amorphous ternary oxide containing gallium and zinc in a mole ratio of 5 to 1, Ga atom (neighbours O at 1.82, 1.83, 1.86 and 1.89 Å; nearest metal Ga at 2.90 Å; 4.24 Å from the defect) at an O vacancy holding one H (charge 0; as H on metal; the missing O was bonded to 2 Ga and 1 Zn; nearest metals Ga at 1.7 Å, Ga at 1.8 Å, Zn at 2.4 Å, Ga at 2.9 Å and Ga at 3.1 Å)
functional: HSE06 on r2SCAN geometries
remark: not checked against measurements; a learned potential made the glass; this method's Ga and In couplings were 30 to 70% too small in two measured radicals; the isotropic part lacks core polarization; this form is never the stable one in HSE06
Fermi contact term of the ⁶⁹Ga nucleus: 20.7 MHz
smallest-magnitude principal value of the ⁶⁹Ga hyperfine tensor: 18.7 MHz
intermediate-magnitude ⁶⁹Ga A-tensor principal component: 19.3 MHz
largest-magnitude principal component of the gallium-69 hyperfine interaction: 24.0 MHz

amorphous Ga-Zn oxide (Ga:Zn = 2:1), Ga atom (neighbours O at 1.81, 1.84, 1.86 and 1.86 Å; nearest metal Zn at 3.12 Å; 4.67 Å from the defect) at an O vacancy (charge +1; the missing O was bonded to 2 Ga and 1 Zn; nearest metals Zn at 1.6 Å, Ga at 1.7 Å, Ga at 3.1 Å, Ga at 3.3 Å and Ga at 3.3 Å)
functional: LAK on r2SCAN geometries
remark: not checked against measurements; a learned potential made the glass; the isotropic part lacks core polarization; this form is never the stable one in HSE06
Fermi contact term of the ⁶⁹Ga nucleus: 42.5 MHz
smallest-magnitude principal value of the ⁶⁹Ga hyperfine tensor: 40.8 MHz
intermediate-magnitude ⁶⁹Ga A-tensor principal component: 41.1 MHz
largest-magnitude principal component of the gallium-69 hyperfine interaction: 45.6 MHz

amorphous ternary oxide containing gallium and zinc in a mole ratio of 1 to 1, Ga atom (neighbours O at 1.81, 1.83, 1.83 and 1.89 Å; nearest metal Zn at 2.81 Å; 6.13 Å from the defect) at an O vacancy holding one H (charge 0; as H on metal; the missing O was bonded to 1 Ga and 2 Zn; nearest metals Zn at 1.5 Å, Zn at 2.1 Å, Ga at 2.7 Å, Ga at 3.0 Å and Ga at 3.4 Å)
functional: LAK on r2SCAN geometries
remark: not checked against measurements; a learned potential made the glass; the isotropic part lacks core polarization; this form is never the stable one in HSE06
Fermi contact term of the ⁶⁹Ga nucleus: 71.5 MHz
smallest-magnitude principal value of the ⁶⁹Ga hyperfine tensor: 68.0 MHz
intermediate-magnitude ⁶⁹Ga A-tensor principal component: 68.6 MHz
largest-magnitude principal component of the gallium-69 hyperfine interaction: 78.0 MHz

Ga2O3 (amorphous), Ga atom (neighbours O at 1.84, 1.85, 1.85 and 1.91 Å; nearest metal Ga at 2.91 Å; 6.9 Å from the defect) at an O vacancy holding one H (charge 0; as H on metal; the missing O was bonded to 3 Ga; nearest metals Ga at 1.8 Å, Ga at 1.8 Å, Ga at 1.9 Å, Ga at 3.1 Å and Ga at 3.7 Å)
functional: HSE06 on r2SCAN geometries
remark: not checked against measurements; a learned potential made the glass; this method's Ga and In couplings were 30 to 70% too small in two measured radicals; the isotropic part lacks core polarization; this form is never the stable one in HSE06
Fermi contact term of the ⁶⁹Ga nucleus: 54.6 MHz
smallest-magnitude principal value of the ⁶⁹Ga hyperfine tensor: 51.7 MHz
intermediate-magnitude ⁶⁹Ga A-tensor principal component: 51.9 MHz
largest-magnitude principal component of the gallium-69 hyperfine interaction: 60.2 MHz

amorphous In-Ga-Zn-O (In:Ga:Zn = 1:3:2), Ga atom (neighbours O at 1.81, 1.85 and 1.85 Å; nearest metal In at 2.83 Å; 2.79 Å from the defect) with the most spin in its sphere at an O vacancy holding one H (charge 0; as H on metal; the missing O was bonded to 2 Ga and 1 Zn; nearest metals Ga at 1.7 Å, Zn at 2.0 Å, Ga at 2.8 Å, Ga at 3.3 Å and Ga at 3.3 Å)
functional: HSE06 on r2SCAN geometries
remark: not checked against measurements; a learned potential made the glass; it may ionize in a larger cell; this method's Ga and In couplings were 30 to 70% too small in two measured radicals; the isotropic part lacks core polarization; this form is never the stable one in HSE06
Fermi contact term of the ⁶⁹Ga nucleus: 1966 MHz
smallest-magnitude principal value of the ⁶⁹Ga hyperfine tensor: 1899 MHz
intermediate-magnitude ⁶⁹Ga A-tensor principal component: 1903 MHz
largest-magnitude principal component of the gallium-69 hyperfine interaction: 2095 MHz

amorphous In-Ga oxide (In:Ga = 1:5), Ga atom (neighbours O at 1.80, 1.85 and 1.87 Å; nearest metal Ga at 2.90 Å; 1.66 Å from the defect) at an O vacancy (charge +1; the missing O was bonded to 3 Ga; nearest metals Ga at 1.7 Å, Ga at 1.9 Å, Ga at 2.2 Å, Ga at 3.4 Å and Ga at 3.5 Å)
functional: LAK on r2SCAN geometries
remark: not checked against measurements; a learned potential made the glass; the isotropic part lacks core polarization; this form is never the stable one in HSE06
Fermi contact term of the ⁶⁹Ga nucleus: 934 MHz
smallest-magnitude principal value of the ⁶⁹Ga hyperfine tensor: 880 MHz
intermediate-magnitude ⁶⁹Ga A-tensor principal component: 884 MHz
largest-magnitude principal component of the gallium-69 hyperfine interaction: 1039 MHz

InGaZnO4 (amorphous), Ga atom (neighbours O at 1.77, 1.79 and 1.88 Å; nearest metal Zn at 2.94 Å; 1.78 Å from the defect) at an O vacancy (charge +1; the missing O was bonded to 2 Ga and 1 Zn; nearest metals Ga at 1.8 Å, Ga at 1.8 Å, Zn at 2.4 Å, Ga at 3.9 Å and In at 3.9 Å)
functional: LAK on r2SCAN geometries
remark: not checked against measurements; a learned potential made the glass; the isotropic part lacks core polarization; this form is never the stable one in HSE06
Fermi contact term of the ⁶⁹Ga nucleus: 562 MHz
smallest-magnitude principal value of the ⁶⁹Ga hyperfine tensor: 509 MHz
intermediate-magnitude ⁶⁹Ga A-tensor principal component: 513 MHz
largest-magnitude principal component of the gallium-69 hyperfine interaction: 665 MHz

amorphous In-Ga-Zn-O (In:Ga:Zn = 1:4:1), Ga atom (neighbours O at 1.83, 1.83, 1.84 and 1.87 Å; nearest metal Ga at 3.00 Å; 4.42 Å from the defect) at an O vacancy (charge +1; the missing O was bonded to 1 In and 2 Ga; nearest metals In at 1.2 Å, Ga at 2.6 Å, Ga at 3.1 Å, Ga at 3.3 Å and Zn at 3.4 Å)
functional: r2SCAN
remark: not checked against measurements; a learned potential made the glass; this method's Ga and In couplings were 30 to 70% too small in two measured radicals; the isotropic part lacks core polarization; this form is never the stable one in HSE06
Fermi contact term of the ⁶⁹Ga nucleus: 29.1 MHz
smallest-magnitude principal value of the ⁶⁹Ga hyperfine tensor: 27.9 MHz
intermediate-magnitude ⁶⁹Ga A-tensor principal component: 28.2 MHz
largest-magnitude principal component of the gallium-69 hyperfine interaction: 31.1 MHz

amorphous In-Ga-Zn-O (In:Ga:Zn = 1:2:1), Ga atom (neighbours O at 1.82, 1.89, 1.90 and 1.92 Å; nearest metal Zn at 3.03 Å; 4.65 Å from the defect) at an O vacancy (charge +1; the missing O was bonded to 2 Ga and 1 Zn; nearest metals Ga at 1.6 Å, Zn at 2.6 Å, Ga at 2.7 Å, Ga at 2.9 Å and Ga at 3.1 Å)
functional: LAK on r2SCAN geometries
remark: not checked against measurements; a learned potential made the glass; the isotropic part lacks core polarization; this form is never the stable one in HSE06
Fermi contact term of the ⁶⁹Ga nucleus: 94.0 MHz
smallest-magnitude principal value of the ⁶⁹Ga hyperfine tensor: 90.0 MHz
intermediate-magnitude ⁶⁹Ga A-tensor principal component: 90.0 MHz
largest-magnitude principal component of the gallium-69 hyperfine interaction: 101 MHz

amorphous In-Ga-Zn oxide (In:Ga:Zn = 2:3:1), Ga atom (neighbours O at 1.80, 1.87 and 2.09 Å; nearest metal Zn at 3.10 Å; 1.73 Å from the defect) with the most spin in its sphere at an O vacancy (charge +1; the missing O was bonded to 1 In and 2 Ga; nearest metals Ga at 1.7 Å, In at 2.1 Å, Ga at 2.3 Å, Ga at 3.2 Å and Ga at 3.7 Å)
functional: r2SCAN
remark: not checked against measurements; a learned potential made the glass; this method's Ga and In couplings were 30 to 70% too small in two measured radicals; the isotropic part lacks core polarization; this form is never the stable one in HSE06
Fermi contact term of the ⁶⁹Ga nucleus: 2560 MHz
smallest-magnitude principal value of the ⁶⁹Ga hyperfine tensor: 2491 MHz
intermediate-magnitude ⁶⁹Ga A-tensor principal component: 2495 MHz
largest-magnitude principal component of the gallium-69 hyperfine interaction: 2695 MHz

amorphous ternary oxide containing gallium and zinc in a mole ratio of 1 to 2, Ga atom (neighbours O at 1.83, 1.91 and 1.93 Å; nearest metal Ga at 3.02 Å; 2.03 Å from the defect) with the most spin in its sphere at an O vacancy holding one H (charge 0; as H on metal; the missing O was bonded to 1 Ga and 3 Zn; nearest metals Ga at 2.0 Å, Zn at 2.0 Å, Zn at 2.3 Å, Zn at 2.6 Å and Ga at 3.5 Å)
functional: HSE06 on r2SCAN geometries
remark: not checked against measurements; a learned potential made the glass; this method's Ga and In couplings were 30 to 70% too small in two measured radicals; the isotropic part lacks core polarization; this form is never the stable one in HSE06
Fermi contact term of the ⁶⁹Ga nucleus: 3214 MHz
smallest-magnitude principal value of the ⁶⁹Ga hyperfine tensor: 3141 MHz
intermediate-magnitude ⁶⁹Ga A-tensor principal component: 3141 MHz
largest-magnitude principal component of the gallium-69 hyperfine interaction: 3359 MHz